{"formula": "Ti5AlBi", "sg": "I4/mmm", "xc": "r2SCAN meta-GGA", "G-modulus [GPa]": 39, "elastic modulus (E) [GPa]": 104}
{"formula": "Ac₅RuS₄ (actinium ruthenium sulfide)", "sg": "C2/m, no. 12", "xc": "r2SCAN meta-GGA", "G-modulus [GPa]": 31, "elastic modulus (E) [GPa]": 80}
{"formula": "LaVO₄ (lanthanum vanadate)", "sg": "I4₁/a, no. 88", "xc": "r2SCAN meta-GGA", "G-modulus [GPa]": 48, "elastic modulus (E) [GPa]": 129}
{"formula": "Ca₂Pt₈P (calcium platinum phosphide)", "sg": "Amm2, no. 38", "xc": "r2SCAN meta-GGA", "G-modulus [GPa]": 61, "elastic modulus (E) [GPa]": 164}
{"formula": "LiSbF₆ (lithium hexafluoroantimonate)", "sg": "R3̄, no. 148", "xc": "r2SCAN meta-GGA", "G-modulus [GPa]": 20, "elastic modulus (E) [GPa]": 44}
{"formula": "CaMgAl₂Si₂N₆", "sg": "P2₁, no. 4", "xc": "r2SCAN meta-GGA", "G-modulus [GPa]": 109, "elastic modulus (E) [GPa]": 273}
{"formula": "PdSn2", "sg": "Pm-3m", "xc": "r2SCAN meta-GGA", "G-modulus [GPa]": 23, "elastic modulus (E) [GPa]": 62}
{"formula": "GeMoO₄", "sg": "P2₁2₁2, no. 18", "xc": "r2SCAN+U", "G-modulus [GPa]": 115, "elastic modulus (E) [GPa]": 299}
{"formula": "WMo₂Ni₃Pd₃ intermetallic", "sg": "Pmmn, no. 59", "xc": "r2SCAN meta-GGA", "G-modulus [GPa]": 99, "elastic modulus (E) [GPa]": 262}
{"formula": "Pa₂CF", "sg": "R3̄m, no. 166", "xc": "r2SCAN+rVV10", "G-modulus [GPa]": 78, "elastic modulus (E) [GPa]": 196}
{"formula": "Pt5Cu2Si", "sg": "Pbam", "xc": "r2SCAN meta-GGA", "G-modulus [GPa]": 56, "elastic modulus (E) [GPa]": 157}
{"formula": "TiCuGe (titanium copper germanide)", "sg": "P4/nmm, no. 129", "xc": "r2SCAN meta-GGA", "G-modulus [GPa]": 76, "elastic modulus (E) [GPa]": 195}
{"formula": "LaCeScPN₅", "sg": "Fmmm, no. 69", "xc": "r2SCAN meta-GGA", "G-modulus [GPa]": 101, "elastic modulus (E) [GPa]": 254}
{"formula": "ordered HfCoSb₀.₅As₀.₅", "sg": "I4̄2d, no. 122", "xc": "r2SCAN meta-GGA", "G-modulus [GPa]": 91, "elastic modulus (E) [GPa]": 230}
{"formula": "NaCa₃CoO₆ (sodium calcium cobalt oxide)", "sg": "C2/c, no. 15", "xc": "r2SCAN meta-GGA", "G-modulus [GPa]": 56, "elastic modulus (E) [GPa]": 140}
{"formula": "NaY₂Se₃ (sodium yttrium selenide)", "sg": "P6₃/mmc, no. 194", "xc": "r2SCAN meta-GGA", "G-modulus [GPa]": 25, "elastic modulus (E) [GPa]": 64}